Computed values

Task: estimate the SevenNet-l3i5 (machine-learned potential) result for La3Ni2Ge2 (Immm).
Answer: average volume per atom 24 Å3/atom